Calculated properties

DFT (PBEsol) run on diamond cubic Si (Fd-3m), Mn on Si's site, neutral, 3 unpaired electrons (remark: rough, as its electronic state depends on the k-points; rough, as an atom is too loosely held to be harmonic) finished: Mn–Si stretching force constant for the 3 nearest Si neighbors = 6.7 eV/Å², Mn–Si stretching force constant for the 4th nearest Si atom = 7.3 eV/Å²